Calculated properties

At the r2SCAN+U level, CrO6Sc2V (space group R3) shows a 2p-projected electron count per O site in the occupied bands of 5.0 and a centroid of the occupied O 2p PDOS (E_VBM = 0) of -3.99 eV.
According to r²SCAN, NiPt5V2 (space group Pbam) has a 3d-projected electron count per V site in the occupied bands of 3.8, an E_F-referenced center of mass of the occupied V 3d partial DOS of -2.25 eV, a 3d-projected electron count per Ni site in the occupied bands of 8.8, an E_F-referenced center of mass of the occupied Ni 3d partial DOS of -2.01 eV, a 5d-projected electron count per Pt site in the occupied bands of 8.9 and an E_F-referenced center of mass of the occupied Pt 5d partial DOS of -4.01 eV.